Formula, System, Theory, Wiberg bond index between Pd and coordinated ammonia, Pd-OH bond order (Wiberg), WBI(Pd–OH₂)
[Pd(NH₃)(OH)(H₂O)₂]+ in aqueous media, "singlet, square-planar structure", ωB97M-V/SMD//B3LYP-D4 with no outer waters, 0.45, 0.55, 0.23